Simulation summary

We ran ωB97M-V//ωB97X-D3(BJ) on gaseous PbOF2 (name: difluorooxolead) (remark: not checked against measurements; not a one-electron transition, so may not be a spectrum's first strong band) and found that its anion vertical electron detachment energy (VEDE) is 4.67 eV.
We ran r2SCAN ΔSCF on r2SCAN+rVV10 geometries on an O atom (bonded to H and C, and to Rh of the surface) of intact adsorbed CF3COOH on bare Rh(111) surface (adsorbed at an areal density of 1.01/nm²) (remark: its lab check passed, but had no case like this) and found that its O 1s core-level binding energy (CLBE, Fermi-level reference, aligned to one measured peak) is 532.36 eV.